Ti2Cr2CuTe8 [Imm2] | SevenNet-l3i5 (machine-learned potential) | E_f: -0.44 eV/atom
Ag3SbTe4 [#31], Si incorporated on the Sb sublattice, substitution level 1/4 | DFT-r2SCAN | cell parameter a: 8.924 Å | length of lattice vector b: 7.796 Å | cell length c: 7.455 Å | average distance from the dopant site to its 4 nearest neighbors: 2.541 Å | per-atom volume change ΔV/V0: -2.281 %